First-principles data

Crystal	Space group	Case	Theory	Remark	Result
amorphous SiO2	-	one NH3 molecule, at one cell's lowest site, centred 2.48 Å from the nearest atom of the undisturbed glass, closest contact N to Si 2.03 Å, at rest	r2SCAN+rVV10	a learned potential made the glass	atoms-in-molecules (AIM) net molecular charge 0.07 e; longest molecular bond length 1.023 Å; greatest distance moved by any atom of the glass 0.46 Å; energy cost of deforming the glass 1.17 eV
initially bare W(110), after adsorbing 4.7 F per nm²	-	0.85 nm² cell	r2SCAN+rVV10	from a provisional projection	mean ICOHP of the intact W–W back bonds before modification, for surface W bonded to 1 F of the added atoms -2.60 eV; mean ICOHP per intact W–W back bond in the modified surface, surface W carrying 1 added F -2.46 eV
cubic rocksalt (B1) Al$_{0.67}$Sc$_{0.33}$N with 50% gallium substitution on the cation sublattice	-	σ = 0, single SQS configuration, Ga$_{24}$Sc$_{16}$Al$_{8}$N$_{48}$	r2SCAN+rVV10	-	Ga effective coordination number 5.9; average bond length of Ga 2.127 Å; Sc effective coordination number 5.9; average bond length of Sc 2.187 Å; Al effective coordination number 5.9; average bond length of Al 2.081 Å
gaseous CoMe(CO)4	-	name: tetracarbonyl(methyl)cobalt	ωB97M-V without VV10//ωB97X-D3(BJ)	-	dipole moment 0.46 D
hexagonal boron nitride	-	point defect Mo$_{\mathrm{B}}$, growth conditions chosen to minimise the dopant's formation energy, chemical potentials of -0.05 eV (Mo) and -1.64 eV (B) referenced to the elements	r2SCAN+rVV10 with HSE06 band edges	not converged with the cell's size; an unsure finite-size correction; not checked against measurements	defect formation energy at the valence band maximum (q = +3) 2.58 eV; defect formation energy at the valence band maximum (q = +2) 1.94 eV
alpha-germanium	-	V$_{\mathrm{Ge}}$-O$_{\mathrm{i}}$ pair, at the measured lattice, charge -1, spin 1/2, about Cs symmetry, nucleus: Ge with 4 Ge at 2.45 to 2.49 Å, 7.51 Å from the atom with the most spin	hybrid DFT (HSE06)	probably depends on the cell's size; sensitive to the k-mesh	net unpaired spin inside the atomic Voronoi polyhedron 0.027 electrons; s-projected spin magnetization within the atom's PAW sphere 0.005 electrons; atomic p spin population ρ$_{p}$ (PAW sphere) 0.009 electrons; d-projected spin magnetization within the atom's PAW sphere 0.001 electrons
clean In$_{0.5}$Ga$_{0.5}$As(001)-c(4×4)β surface	-	reaction 2 As (top layer) → As2(g) + a dimer vacancy (desorption of a group V dimer) at the two atoms of one dimer (bare As and bare As), for the centre dimer of a block in a cell of 1.38 nm²	r2SCAN+rVV10	not checked against measurements; for the first to leave a perfect terrace; no saddle was found; one random arrangement of the alloy	activation energy 3.75 eV
molybdenum	Im$\bar{3}$m	under [110] uniaxial tensile stress	DFT (r2SCAN)	-	volumetric strain at a tensile strain of 15% 7.1 %; volumetric strain at a tensile strain of 17.5% 8.7 %; volumetric strain at a tensile strain of 20% 10.2 %
thermal ALD of NiSi on Ni/Si-terminated NiSi(111) from Ni(iPr-amd)2, then Si3H8	-	doses: 10 Pa for 2 s then 100 Pa for 10 s, with 5 s purges, iPr-amd: N,N'-diisopropylacetamidinate	a mean-field microkinetic model on RPBE//rev-vdW-DF2 (worse than guessing on published processes)	this model missed its lab check; growth from the precursor alone may be false; the precursor already loosens a ligand as it lands; the model has no sink for the precursor's carbon, so any that stays limits growth; no growth of NiSi; that may be false, as this functional puts deposition too far uphill; not yet steady	net Ni loading per cycle at T = 100 °C 0.00 atoms/nm²; net Si loading per cycle at T = 100 °C 0.00 atoms/nm²; net Ni loading per cycle at T = 200 °C 0.00 atoms/nm²; net Si loading per cycle at T = 200 °C 0.00 atoms/nm²
amorphous Al$_{2}$O$_{3}$ with 7.2 OH/nm²	-	Mo(CO)6 adsorbed on a full inhibitor layer of 1-octanethiol (bound by OctSH + OH* → C8H17S* + H2O; 4.5 per nm²), supercell area of 1.11 nm²	transition-state theory on r2SCAN+rVV10	not checked against measurements; one patch of a glass that a learned potential made; the slab has a lower form; with estimated vibrations	base-10 logarithm of the rate constant for desorption of the intact molecule in s⁻¹ at 150 °C 12.4
organosilica glass (SiCOH) with Si:CH3 = 3:1 (model composition Si$_{30}$C$_{10}$O$_{55}$H$_{30}$)	-	reaction Si-O + HF → Si-F + H-O of one molecule with one Si-O bond, at the TS for cleavage of one typical Si–O bond (length 1.6 Å, Si–O–Si angle 164°, Si center bound to 4 O, departing O to 2 Si)	r2SCAN+rVV10	the glass is a bond-switching model; the highest of 2 saddles; a higher saddle may lie on the way	q$_{Bader}$(attacked Si) 3.28 e; Bader charge on the leaving O atom -1.57 e; Bader charge of the fluorine from the molecule -0.81 e; net atomic charge of the transferred H from Bader analysis 0.68 e
amorphous-phase InGaZnO$_{4}$	-	reaction Ga-O + H2 → Ga-H + H-O of one molecule with one Ga-O bond, one representative bond, r = 2.01 Å, attacked atom Ga (neighbors O ×5), leaving atom O (neighbors Ga ×2, Zn ×2, angles to the bond 89°/106°/126°)	transition-state theory on r2SCAN+rVV10	not checked against measurements; a learned potential made the glass; other bonds change too; the search is unsure in glasses with a metal; reducing the cations instead may be far more favourable; no tunnelling or back reaction	common logarithm of the rate constant in s⁻¹ at T = 400 °C, given a molecule neighboring the bond 11.3; decadic logarithm of the rate in s⁻¹, normalised per bond, with the dissolved molecules in equilibrium with 1 bar of gas at 400 °C -9.6; common logarithm of the rate constant in s⁻¹ at T = 900 °C, given a molecule neighboring the bond 12.0; decadic logarithm of the rate in s⁻¹, normalised per bond, with the dissolved molecules in equilibrium with 1 bar of gas at 900 °C -2.8